Simulation summary

Calculations on half-Heusler ScPtSb with DFT-r2SCAN yield an energy change ΔE on giving off solid Sc of 2.85 eV/atom.